Computed values

We ran r2SCAN+rVV10 on the (100) surface of MnPt7Si2 [I4/mmm] (3.9 Å film) (remark: not the ground state) and found that its density of states within about 0.2 eV of the Fermi energy is 0.397 states/eV per atom, its spin polarisation in the vicinity of the Fermi level is -9.67 % and its maximum site-projected spin moment is 4.290 Bohr magnetons.

We ran BLYP on the (11$\bar{2}$0) surface plane of F6 K1 Rh1 [R$\bar{3}$m] (7.5 Å thick) and found that its density of states within about 0.2 eV of the Fermi energy is 0.874 states/eV per atom, its spin polarisation in the vicinity of the Fermi level is -99.99 % and its maximum site-projected spin moment is 1.121 Bohr magnetons.

When Mg2Pd4In3 [P-3m1] is calculated with DFT (r2SCAN), the density of states within about 0.2 eV of the Fermi energy is 0.357 states/eV per atom.

We ran HISS on the (001) surface of RuRh2 [I4/mmm] (22.7 Å film) and found that its density of states within about 0.2 eV of the Fermi energy is 0.722 states/eV per atom.

We ran r2SCAN+SOC on the (010) surface of Pt6AuCu5 [Immm] (10.9 Å film) and found that its density of states within about 0.2 eV of the Fermi energy is 0.933 states/eV per atom.

When the (110) surface plane of Ca1 Ga1 Pd1 Sr1 [Amm2] (10.7 Å thick) is calculated with HSEsol, the density of states within about 0.2 eV of the Fermi energy is 0.513 states/eV per atom.

When a sheet of TiCl3 [C2/c] (1 layer) is calculated with rVV10, the density of states within about 0.2 eV of the Fermi energy is 0.637 states/eV per atom, the spin polarisation in the vicinity of the Fermi level is 99.89 % and the maximum site-projected spin moment is 0.811 Bohr magnetons.

We ran r2SCAN+SOC on Ba1 Cu1 Sr2 [R$\bar{3}$m] and found that its density of states within about 0.2 eV of the Fermi energy is 1.054 states/eV per atom and its mean Fermi speed is 2.590 10⁵ m/s.

We ran BEEF-vdW on a (010)-oriented film of La3 Ru1 Sn1 (thickness ≈ 7 Å, indices referred to the ordered cell) and found that its density of states within about 0.2 eV of the Fermi energy is 0.894 states/eV per atom.

We ran DFT (PBEsol) on a (110) film of Sr2Au2Bi (about 14 Å thick (on the ordered crystal's own axes), with Ba for the outermost Sr) and found that its density of states within about 0.2 eV of the Fermi energy is 0.342 states/eV per atom.

We ran r2SCAN+D3(BJ) on a two-dimensional crystal of Nb2 Rh1 S6 [C2/m] (2-layer) and found that its density of states within about 0.2 eV of the Fermi energy is 0.235 states/eV per atom.

When Rb [I4/mmm] is calculated with HISS, the density of states within about 0.2 eV of the Fermi energy is 0.805 states/eV per atom and the mean Fermi speed is 8.393 10⁵ m/s.

We ran hybrid DFT (HSE06) on the (100) surface of Au3InGaSb [P21/m] (7.7 Å film) (remark: doubtful) and found that its density of states within about 0.2 eV of the Fermi energy is 0.271 states/eV per atom.

We ran hybrid DFT (HSE06) on a two-dimensional crystal of Nb2 Pd1 S2 Se4 [C2/m] (2-layer) and found that its density of states within about 0.2 eV of the Fermi energy is 0.131 states/eV per atom.

When the (100) surface plane of Ga3 La1 Ni1 [I$\bar{4}$m2] (4.2 Å thick) is calculated with hybrid DFT (HSE06), the density of states within about 0.2 eV of the Fermi energy is 0.468 states/eV per atom.

When the (101) surface of La2Pd2Sn [P4/mbm] (12.2 Å film) is calculated with hybrid DFT (HSE06), the density of states within about 0.2 eV of the Fermi energy is 0.480 states/eV per atom.

We ran EV93 on the (100) surface plane of Cs1 Cu1 F3 [P4/mbm] (6.4 Å thick) and found that its density of states within about 0.2 eV of the Fermi energy is 0.270 states/eV per atom, its spin polarisation in the vicinity of the Fermi level is 7.41 % and its maximum site-projected spin moment is 0.207 Bohr magnetons.

When the (010) surface plane of Si4 Ta3 Zr2 [P2$_1$/c] (6.8 Å thick) is calculated with r2SCAN+SOC, the density of states within about 0.2 eV of the Fermi energy is 0.619 states/eV per atom.

We ran DFT (r2SCAN) on a (100)-oriented film of Ag1 In1 (slab thickness of about 13 Å, indexed in the ordered cell, In atoms nearest the surface replaced with Sn) and found that its density of states within about 0.2 eV of the Fermi energy is 0.396 states/eV per atom.

We ran optB86b-vdW on the (100) surface plane of ThSi2-type USi$_2$ (3.8 Å thick) and found that its density of states within about 0.2 eV of the Fermi energy is 2.986 states/eV per atom.

We ran DFT (LDA) on the (110) surface of Ag4Si [P-421c] (7.7 Å film) (remark: doubtful) and found that its density of states within about 0.2 eV of the Fermi energy is 0.254 states/eV per atom.

We ran DFT (r2SCAN) on the (100) surface plane of Nb5 Ta4 [I4/mmm] (19.7 Å thick) and found that its density of states within about 0.2 eV of the Fermi energy is 1.018 states/eV per atom.

When Fe1 Mn1 [P$\bar{6}$m2] is calculated with DFT (r2SCAN), the density of states within about 0.2 eV of the Fermi energy is 1.111 states/eV per atom and the mean Fermi speed is 3.547 10⁵ m/s.

We ran DFT (r2SCAN) on the (111) surface plane of Sb1 Ti3 [Pm$\bar{3}$m] (4.7 Å thick) and found that its density of states within about 0.2 eV of the Fermi energy is 1.489 states/eV per atom.